DFT results

Sc3As2 (R-3m) by HSE → bulk modulus B0 71 GPa
Al3Rh2Ti (P4/mmm) by HSE → bulk modulus B0 169 GPa
Ga3Zn3V (R-3m) by GGA-PBEsol → bulk modulus B0 106 GPa
RuWNbTa (P4mm) by HSE → bulk modulus B0 266 GPa
AgCu2Sr3As3 (R32) by PET-OMat-S (machine-learned potential) → bulk modulus B0 53 GPa
Ag2Cu2Rh (C2/m) by GGA-PBEsol → bulk modulus B0 159 GPa
CdNaP (P-6m2) by GGA-PBEsol → bulk modulus B0 37 GPa
AgAuNiSr (R3m) by MACE-MPA-0 (machine-learned potential) → bulk modulus B0 48 GPa